Compound, Space group, Method, Mixing energy relative to RuAsS and RuSbS in the P21 structure [meV atom⁻¹]
Ru2SbAsS2, P21, HSE06 hybrid DFT, 11.32
Ru4Sb3AsS4, P1, r2SCAN meta-GGA, 7.937